First-principles data

| crystal | symmetry | case | experiment | method | work function Φ [eV] |
|---|---|---|---|---|---|
| corundum-type Ti2O3 | R-3c | (0001) surface, 7.0 Å film | Ti2O3 (R-3c): work function 3.9 eV (single crystal, (10-12) face, UHV cleaved) | LDA | 2.7 |